Calculated properties

bare, distorted (100) surface of cubic TaN, surface N atom (bonded to 5 Ta, and to Si of the adsorbate; 0.7 Å below the adsorbate-free surface's top heavy atom) beside intact adsorbed SiF4, surface coverage 0.65 nm⁻² | r²SCAN+rVV10 (remark: the thin slab distorts; the surface is metastable, as it has a lower form; partly dissociated, with a bond stretched by over 18%) | shortest bond length N-Ta 2.15 Å | longest bond length N-Ta 2.34 Å | bond length N-Si (to the adsorbate) 2.20 Å